Computed values

r²SCAN run on CuNi9Ti2 (P4/mmm, #123) finished: number of 3d electrons per titanium atom in filled states = 3.0, occupied Ti 3d band centre relative to EF = -2.77 eV, number of 3d electrons per nickel atom in filled states = 8.8, occupied Ni 3d band centre relative to EF = -2.08 eV, number of 3d electrons per copper atom in filled states = 9.7, occupied Cu 3d band centre relative to EF = -2.83 eV
r²SCAN+rVV10 run on La(H2PO2)3·H2O (P-1, #2) finished: number of 3p electrons per phosphorus atom in filled states = 1.9, mean energy of the filled phosphorus 3p states measured from the valence band edge = -4.79 eV, number of 2p electrons per oxygen atom in filled states = 4.9, mean energy of the filled oxygen 2p states measured from the valence band edge = -2.24 eV
r²SCAN run on Mg4RuPtSi2 (P-6m2) finished: number of 4d electrons per ruthenium atom in filled states = 7.9, occupied Ru 4d band centre relative to EF = -2.16 eV, number of 5d electrons per platinum atom in filled states = 9.2, occupied Pt 5d band centre relative to EF = -4.51 eV, number of 3p electrons per silicon atom in filled states = 3.4, occupied Si 3p band centre relative to EF = -3.53 eV
r²SCAN run on Al2HgSe4 (Fd-3m, #227) finished: number of 5d electrons per mercury atom in filled states = 10, mean energy of the filled mercury 5d states measured from the valence band edge = -6.49 eV, number of 3p electrons per aluminum atom in filled states = 1.7, number of 4p electrons per selenium atom in filled states = 4.7, mean energy of the filled selenium 4p states measured from the valence band edge = -2.43 eV
r²SCAN run on Rh2NiLa (R-3m, #166) finished: number of 5d electrons per lanthanum atom in filled states = 2.3, occupied La 5d band centre relative to EF = -2.57 eV, number of 4f electrons per lanthanum atom in filled states = 0.2, occupied La 4f band centre relative to EF = -1.73 eV, number of 3d electrons per nickel atom in filled states = 8.8, occupied Ni 3d band centre relative to EF = -1.60 eV
r²SCAN run on ThCu2Ge2 (I4/mmm) finished: number of 6d electrons per thorium atom in filled states = 2.9, occupied Th 6d band centre relative to EF = -3.36 eV, number of 5f electrons per thorium atom in filled states = 0.6, occupied Th 5f band centre relative to EF = -2.06 eV, number of 3d electrons per copper atom in filled states = 9.7, occupied Cu 3d band centre relative to EF = -3.96 eV
r²SCAN run on Sn2In15Ba2 (R-3m, #166) finished: number of 5p electrons per barium atom in filled states = 6.0, occupied Ba 5p band centre relative to EF = -14.48 eV, number of 5s electrons per indium atom in filled states = 1.3, occupied In 5s band centre relative to EF = -4.90 eV, number of 5p electrons per indium atom in filled states = 1.9, occupied In 5p band centre relative to EF = -3.40 eV
r²SCAN run on Al8Cu3La3 (Immm, #71) finished: number of 3p electrons per aluminum atom in filled states = 2.2, occupied Al 3p band centre relative to EF = -2.89 eV
r²SCAN+rVV10 run on YAlTe3 (Ama2) finished: number of 4d electrons per yttrium atom in filled states = 1.8, number of 3p electrons per aluminum atom in filled states = 1.8, number of 5s electrons per tellurium atom in filled states = 1.7, mean energy of the filled tellurium 5s states measured from the valence band edge = -10.67 eV, number of 5p electrons per tellurium atom in filled states = 4.5, mean energy of the filled tellurium 5p states measured from the valence band edge = -2.03 eV
r²SCAN run on Y3PdCu3 (Imm2) finished: number of 4d electrons per yttrium atom in filled states = 2.1, occupied Y 4d band centre relative to EF = -2.08 eV, number of 4d electrons per palladium atom in filled states = 9.3, occupied Pd 4d band centre relative to EF = -3.57 eV, number of 3d electrons per copper atom in filled states = 9.7, occupied Cu 3d band centre relative to EF = -3.24 eV
r²SCAN+rVV10 run on InCa3As3 (Pnma, #62) finished: number of 5s electrons per indium atom in filled states = 1.1, mean energy of the filled indium 5s states measured from the valence band edge = -6.51 eV, number of 5p electrons per indium atom in filled states = 2.0, number of 4s electrons per arsenic atom in filled states = 1.7, mean energy of the filled arsenic 4s states measured from the valence band edge = -10.15 eV, number of 4p electrons per arsenic atom in filled states = 4.5
r²SCAN run on ZnPr2BaO5 (I4/mcm, #140) finished: number of 2p electrons per oxygen atom in filled states = 5.1, mean energy of the filled oxygen 2p states measured from the valence band edge = -1.77 eV
r²SCAN run on Pd2CuAgAu4 (P4/mmm) finished: number of 5d electrons per gold atom in filled states = 9.8, occupied Au 5d band centre relative to EF = -4.27 eV
r²SCAN run on PtIrZr2 (Pmc2_1, #26) finished: number of 4d electrons per zirconium atom in filled states = 2.9, occupied Zr 4d band centre relative to EF = -2.77 eV, number of 5d electrons per iridium atom in filled states = 8.0, occupied Ir 5d band centre relative to EF = -3.01 eV, number of 5d electrons per platinum atom in filled states = 8.9, occupied Pt 5d band centre relative to EF = -4.04 eV
r²SCAN run on TiPaNa2S4 (P2/m, #10) finished: number of 6d electrons per protactinium atom in filled states = 2.7, number of 5f electrons per protactinium atom in filled states = 1.8, occupied Pa 5f band centre relative to EF = -1.83 eV, number of 3d electrons per titanium atom in filled states = 2.7, occupied Ti 3d band centre relative to EF = -2.18 eV, number of 3p electrons per sulfur atom in filled states = 4.7
r²SCAN run on LaPtZn2Ga (Imm2) finished: number of 5d electrons per lanthanum atom in filled states = 2.3, occupied La 5d band centre relative to EF = -2.48 eV, number of 4f electrons per lanthanum atom in filled states = 0.2, occupied La 4f band centre relative to EF = -1.74 eV, number of 5d electrons per platinum atom in filled states = 9.1, occupied Pt 5d band centre relative to EF = -3.42 eV
r²SCAN run on RhZn3Cs2F12 (R-3m, #166) finished: number of 5p electrons per cesium atom in filled states = 6.0, occupied Cs 5p band centre relative to EF = -6.30 eV, number of 3d electrons per zinc atom in filled states = 9.9, occupied Zn 3d band centre relative to EF = -3.64 eV, number of 4d electrons per rhodium atom in filled states = 6.7, occupied Rh 4d band centre relative to EF = -3.39 eV
r²SCAN+rVV10 run on ThIn3I7 (Cm, #8) finished: number of 5p electrons per iodine atom in filled states = 5.2, mean energy of the filled iodine 5p states measured from the valence band edge = -2.14 eV
r²SCAN run on TaZrC (P3m1, #156) finished: number of 4d electrons per zirconium atom in filled states = 2.9, occupied Zr 4d band centre relative to EF = -2.30 eV, number of 5d electrons per tantalum atom in filled states = 3.8, occupied Ta 5d band centre relative to EF = -2.56 eV, number of 2p electrons per carbon atom in filled states = 3.3, occupied C 2p band centre relative to EF = -3.94 eV
r²SCAN+U run on Fe3Sb4O6F6 (R3m, #160) finished: number of 2p electrons per oxygen atom in filled states = 5.1, mean energy of the filled oxygen 2p states measured from the valence band edge = -5.07 eV, number of 2p electrons per fluorine atom in filled states = 5.7, mean energy of the filled fluorine 2p states measured from the valence band edge = -4.94 eV
r²SCAN+rVV10 run on Zr2PuNa2Te6 (C2/m, #12) finished: number of 6d electrons per plutonium atom in filled states = 2.2, number of 5f electrons per plutonium atom in filled states = 5.5, occupied Pu 5f band centre relative to EF = -0.92 eV, number of 4d electrons per zirconium atom in filled states = 2.8, occupied Zr 4d band centre relative to EF = -3.18 eV, number of 5s electrons per tellurium atom in filled states = 1.7
r²SCAN+U run on double perovskite MoLa2LiO6 finished: number of 2p electrons per oxygen atom in filled states = 4.8, mean energy of the filled oxygen 2p states measured from the valence band edge = -3.46 eV
r²SCAN+rVV10 run on TlSbO3 (P-31c) finished: number of 6s electrons per thallium atom in filled states = 1.7, mean energy of the filled thallium 6s states measured from the valence band edge = -3.19 eV, number of 6p electrons per thallium atom in filled states = 0.7, mean energy of the filled thallium 6p states measured from the valence band edge = -3.11 eV, number of 5s electrons per antimony atom in filled states = 0.7, mean energy of the filled antimony 5s states measured from the valence band edge = -8.79 eV
r²SCAN run on CaMgSc4O8 (R3m) finished: number of 3d electrons per scandium atom in filled states = 1.2, mean energy of the filled scandium 3d states measured from the valence band edge = -2.09 eV, number of 2p electrons per oxygen atom in filled states = 5.1, mean energy of the filled oxygen 2p states measured from the valence band edge = -1.58 eV